single K adatom on a free-standing pristine 1T-HfS2 monolayer, at its adsorption site by r2SCAN+rVV10 → q_Bader(K) 0.90 e, r_min(K–S) 3.08 angstrom
gas-phase dissociative ionization e⁻ + SiH2(OEt)2 → SiH2(OEt) + OEt⁺ (rearranged) + 2 e⁻ by r2SCAN-D4//ωB97X-D3(BJ) (remark: not checked against measurements) → thermochemical threshold Eth(0 K) 11.10 eV
H atom transfer from adsorbed CH3CH2CH2 to the Al-terminated RuAl(100) surface, leaving CH3CHCH2* by RPBE//rev-vdW-DF2 (remark: not checked against measurements) → reaction energy relative to isolated adsorbed species, without coadsorbate interactions 0.60 eV
zinc-blende-type Al0.67Sc0.33N alloyed with Ca and Hf at cation fractions of 2.08% and 2.08%, respectively, no applied stress, one SQS realization with cell contents Al30Sc16HfCaN48 by DFT (LDA) (remark: not checked against measurements) → a-axis lattice parameter 4.523 angstrom
one Sc atom on free-standing monolayer h-BN with a six-atom hole (one ring) by RPBE on r2SCAN+rVV10 geometries (remark: the same calculation in r2SCAN+rVV10 missed its lab check) → maximum binding energy over all sites, relative to the free atom (positive = bound) 6.70 eV, energy change from an adatom on the pristine sheet to the most stable site -6.77 eV
the reaction SiCl3N(CH3)2* → N(CH3)2* + SiCl3* on Si-terminated NiSi2(111) by optB88-vdW//rev-vdW-DF2 (remark: the same calculation in rev-vdW-DF2 missed its lab check; only an estimate, as no saddle converged; further bonds break past the saddle) → forward activation barrier from the adsorbed reactant 0.69 eV, transition-state energy referenced to the vapor-phase reactant -0.06 eV
one Rh adatom on unsupported graphene with a four-atom hole (a C and its three first neighbours) whose 6 dangling bonds are each passivated by one H, saddle-point geometry for through-sheet diffusion by r2SCAN+rVV10 → atom–sheet distance, measured from the sheet's mid-plane 0.31 angstrom, q_Bader(Rh) 0.24 e, Rh magnetic moment (Hirshfeld) 0.08 μB, total spin moment of the cell 1 μB, r_min(Rh–H) 1.86 angstrom, r_min(Rh–C) 1.99 angstrom
loss of C⁺ from gas-phase HNC⁺ leaving neutral NH, parent molecule: hydrogen isocyanide by ωB97M-V//ωB97X-D3(BJ) (remark: not checked against measurements) → 0 K dissociation energy 8.23 eV